First-principles data

DFT-PBEsol predicts that In6PSb5 [Pmm2, no. 25] has a modulus of rigidity (Hill average) of 21.50 GPa, an E_VRH of 55.73 GPa, a Poisson's ratio (Voigt–Reuss–Hill average) of 0.296, a theoretical Vickers hardness (Hv, empirical model) of 3.247 GPa, a polycrystalline longitudinal sound velocity of 3.645 km/s and an isotropic aggregate VS of 1.963 km/s.
DFT-PBEsol gives Y2MgSiO6 [R-3, no. 148] a modulus of rigidity (Hill average) of 73.85 GPa, an E_VRH of 194.1 GPa, a C11 of 320.7 GPa, a C12 of 128.2 GPa, a C13 of 81.98 GPa and a C33 of 338.9 GPa.
SOGGA11 gives SnGeTiO6 [P312, no. 149] a modulus of rigidity (Hill average) of 97.07 GPa, an E_VRH of 247.1 GPa, a C11 of 340.1 GPa, a C12 of 132.2 GPa and a C13 of 111.5 GPa.
MACE-MPA-0 (machine-learned potential) predicts that InSc2Hf6 [Immm, no. 71] has a modulus of rigidity (Hill average) of 42.80 GPa, an E_VRH of 111.2 GPa, a maximum zone-centre vibrational frequency of the computational cell of 154.5 cm-1, a ΔE_mix vs. I4/mmm Sc8In and I4/mmm Hf8In of 20.75 meV per atom, a Poisson's ratio (Voigt–Reuss–Hill average) of 0.299 and a polycrystalline longitudinal sound velocity of 3.756 km/s.
DFT-PBEsol gives Bi2BaNa4 [R-3m, no. 166] a modulus of rigidity (Hill average) of 13.90 GPa, an E_VRH of 34.33 GPa, a C11 of 47.46 GPa, a C12 of 12.49 GPa, a C13 of 10.97 GPa and a C33 of 33.62 GPa.
DFT-PBEsol gives Zn2HfTiN4 [P2/m] a modulus of rigidity (Hill average) of 64.05 GPa, an E_VRH of 175.0 GPa, a maximum zone-centre vibrational frequency of the computational cell of 673.5 cm-1, a Poisson's ratio (Voigt–Reuss–Hill average) of 0.366, a polycrystalline longitudinal sound velocity of 6.045 km/s and an isotropic aggregate VS of 2.778 km/s.
PET-OMAD-S (machine-learned potential) gives In2Al2AsBi3 [P-4m2] a modulus of rigidity (Hill average) of 18.00 GPa, an E_VRH of 47.37 GPa, a C11 of 67.17 GPa, a C12 of 25.04 GPa, a C13 of 35.70 GPa and a C33 of 58.32 GPa.
MACE-MPA-0 (machine-learned potential) predicts that CdHgZnSe3 [Cc] has a modulus of rigidity (Hill average) of 15.64 GPa, an E_VRH of 41.93 GPa, a maximum zone-centre vibrational frequency of the computational cell of 191.5 cm-1, a ΔE_mix vs. Imm2 Cd2ZnSe3 and Imm2 Hg2ZnSe3 of 0.079 meV per atom, a Poisson's ratio (Voigt–Reuss–Hill average) of 0.341 and a polycrystalline longitudinal sound velocity of 3.268 km/s.
DFT-PBEsol predicts that GaCdSbTe [R3m, no. 160] has a modulus of rigidity (Hill average) of 21.65 GPa, an E_VRH of 56.21 GPa, a C11 of 77.45 GPa, a C12 of 30.43 GPa, a C13 of 28.03 GPa and a C33 of 91.26 GPa.
SevenNet-l3i5 (machine-learned potential) gives Lu2In2S [R-3m] a modulus of rigidity (Hill average) of 9.97 GPa, an E_VRH of 27.98 GPa, a C11 of 65.85 GPa, a C12 of 20.25 GPa, a C13 of 53.71 GPa and a C33 of 118.3 GPa.
PET-OMat-S (machine-learned potential) predicts that SrZn2Ga3 [P6/mmm] has a modulus of rigidity (Hill average) of 21.63 GPa, an E_VRH of 56.23 GPa, a C11 of 78.82 GPa, a C12 of 27.75 GPa, a C13 of 28.01 GPa and a C33 of 98.57 GPa.
PET-OMat-S (machine-learned potential) predicts that NiRhNb [P63/mmc, no. 194] has a modulus of rigidity (Hill average) of 57.67 GPa, an E_VRH of 159.1 GPa, a C11 of 317.0 GPa, a C12 of 234.6 GPa, a C13 of 118.9 GPa and a C33 of 397.3 GPa.
PET-OMat-S (machine-learned potential) gives CdLi2GeBr6 [R3, no. 146] a modulus of rigidity (Hill average) of 10.51 GPa, an E_VRH of 27.67 GPa, a C11 of 38.83 GPa, a C12 of 18.15 GPa, a C13 of 17.74 GPa and a C33 of 42.01 GPa.
PET-OMat-S+D3(BJ) (machine-learned potential) gives Cs2PbCl5Br [I4mm] a modulus of rigidity (Hill average) of 5.57 GPa, an E_VRH of 14.33 GPa, a C11 of 19.83 GPa, a C12 of 5.51 GPa, a C13 of 8.83 GPa and a C33 of 15.13 GPa.
MACE-MPA-0 (machine-learned potential) gives Sr2PtAl2Ga [P-6m2] a modulus of rigidity (Hill average) of 23.97 GPa, an E_VRH of 61.74 GPa, a C11 of 92.32 GPa, a C12 of 49.05 GPa, a C13 of 26.02 GPa and a C33 of 65.02 GPa.
DFT-PBEsol predicts that NiCa2SbO6 [Fm-3m, no. 225] has a modulus of rigidity (Hill average) of 71.93 GPa, an E_VRH of 189.1 GPa, a C11 of 325.1 GPa, a C12 of 91.88 GPa, a C44 of 51.51 GPa and a maximum zone-centre vibrational frequency of the computational cell of 767.0 cm-1.
rVV10 predicts that Sb4Se4TeS [P2/m, no. 10] has a modulus of rigidity (Hill average) of 21.86 GPa, an E_VRH of 55.09 GPa, a maximum zone-centre vibrational frequency of the computational cell of 189.8 cm-1, a ΔE_mix vs. R-3m Sb2Se2Te and R-3m Sb2Se2S of 19.41 meV per atom and a Poisson's ratio (Voigt–Reuss–Hill average) of 0.260.
MACE-MPA-0 (machine-learned potential) gives In3AgNi2 [Cmmm, no. 65] a modulus of rigidity (Hill average) of 36.07 GPa, an E_VRH of 94.01 GPa, a Poisson's ratio (Voigt–Reuss–Hill average) of 0.303, a polycrystalline longitudinal sound velocity of 3.965 km/s, an isotropic aggregate VS of 2.107 km/s and a θD^el of 260.9 K.
DFT-PBEsol gives Mg4SiGe [R-3m, no. 166] a modulus of rigidity (Hill average) of 45.39 GPa, an E_VRH of 106.8 GPa, a C11 of 115.2 GPa, a C12 of 24.96 GPa, a C13 of 25.02 GPa and a C33 of 115.5 GPa.
DFT-PBEsol predicts that CaRb2Br2I2 [I4/mmm, no. 139] has a modulus of rigidity (Hill average) of 6.62 GPa, an E_VRH of 17.32 GPa, a C11 of 36.72 GPa, a C12 of 6.21 GPa, a C13 of 6.16 GPa and a C33 of 26.41 GPa.
PET-OMAD-S (machine-learned potential) gives YSc5N6 [P2/m, no. 10] a modulus of rigidity (Hill average) of 152.2 GPa, an E_VRH of 361.8 GPa, a Poisson's ratio (Voigt–Reuss–Hill average) of 0.188, a polycrystalline longitudinal sound velocity of 9.170 km/s, an isotropic aggregate VS of 5.682 km/s and a θD^el of 822.3 K.
BEEF-vdW predicts that Tl3IBr2 [Immm, no. 71] has a modulus of rigidity (Hill average) of 5.50 GPa, an E_VRH of 14.38 GPa, a Poisson's ratio (Voigt–Reuss–Hill average) of 0.307, a polycrystalline longitudinal sound velocity of 1.856 km/s and an isotropic aggregate VS of 0.980 km/s.
vdW-DF3-opt2 gives HfTlKF6 [P312, no. 149] a modulus of rigidity (Hill average) of 8.24 GPa, an E_VRH of 22.03 GPa, a C11 of 47.51 GPa, a C12 of 32.95 GPa and a C13 of 13.27 GPa.
SevenNet-0 (machine-learned potential) gives NiCo3Nb2Si4 [C222, no. 21] a modulus of rigidity (Hill average) of 34.69 GPa, an E_VRH of 98.41 GPa, a maximum zone-centre vibrational frequency of the computational cell of 523.9 cm-1, a ΔE_mix vs. I4/mmm NbNi2Si2 and I4/mmm NbCo2Si2 of 6.578 meV per atom, a Poisson's ratio (Voigt–Reuss–Hill average) of 0.418 and a polycrystalline longitudinal sound velocity of 6.027 km/s.
DFT-PBEsol predicts that NaLiSeO4 [I-4] has a modulus of rigidity (Hill average) of 9.98 GPa, an E_VRH of 27.16 GPa, a C11 of 49.77 GPa, a C12 of 28.14 GPa and a C13 of 27.31 GPa.
PET-OMAD-S (machine-learned potential) predicts that CaAgP [P63/mmc] has a modulus of rigidity (Hill average) of 36.28 GPa, an E_VRH of 91.96 GPa, a Poisson's ratio (Voigt–Reuss–Hill average) of 0.267, a polycrystalline longitudinal sound velocity of 4.818 km/s, an isotropic aggregate VS of 2.715 km/s and a θD^el of 330.6 K.
PET-OMat-S (machine-learned potential) predicts that TaNbS2 [P-31m] has a modulus of rigidity (Hill average) of 103.3 GPa, an E_VRH of 260.8 GPa, a maximum zone-centre vibrational frequency of the computational cell of 383.6 cm-1, a ΔE_mix vs. P63/mmc NbS and P63/mmc TaS of -0.731 meV per atom, a Poisson's ratio (Voigt–Reuss–Hill average) of 0.262 and a polycrystalline longitudinal sound velocity of 5.953 km/s.
PET-OMat-S (machine-learned potential) gives TaZr4TiN6 [P4mm] a modulus of rigidity (Hill average) of 123.9 GPa, an E_VRH of 319.2 GPa, a C11 of 416.8 GPa, a C12 of 224.2 GPa, a C13 of 130.4 GPa and a C33 of 458.9 GPa.
SevenNet-0 (machine-learned potential) predicts that W2NbCN2 [Cm, no. 8] has a modulus of rigidity (Hill average) of 119.3 GPa, an E_VRH of 319.5 GPa, a Poisson's ratio (Voigt–Reuss–Hill average) of 0.339, a polycrystalline longitudinal sound velocity of 6.152 km/s, an isotropic aggregate VS of 3.036 km/s and a θD^el of 460.4 K.
PET-MAD-S 1.6 (machine-learned potential) predicts that Ga3InN3Sb [P3m1, no. 156] (remark: doubtful: the cell is unstable against strain in DFT) has a modulus of rigidity (Hill average) of 27.39 GPa, an E_VRH of 72.78 GPa, a C11 of 174.7 GPa, a C12 of 73.15 GPa, a C13 of 16.24 GPa and a C33 of 111.6 GPa.
SevenNet-l3i5+D3(BJ) (machine-learned potential) predicts that Cu2LuLaO4 [P-3m1, no. 164] has a modulus of rigidity (Hill average) of 23.30 GPa, an E_VRH of 65.21 GPa, a C11 of 139.4 GPa, a C12 of 62.21 GPa, a C13 of 91.45 GPa and a C33 of 273.2 GPa.
PET-OMat-S (machine-learned potential) gives HgMgLi2N2 [R3m, no. 160] a modulus of rigidity (Hill average) of 48.40 GPa, an E_VRH of 121.7 GPa, a C11 of 143.1 GPa, a C12 of 38.25 GPa, a C13 of 68.27 GPa and a C33 of 117.1 GPa.